{"compound": "NaCoF₆", "space_group": "No. 148", "system": "lattice fixed to that of NaIrF₆", "method": "LDA+U", "net magnetic moment [μB/atom]": 0.5}